When SrAg5Ga7 in Imm2 is calculated with r2SCAN, the interband contribution to ε_2 at 3 eV is 13 and the interband contribution to ε_2 at 5 eV is 3.8.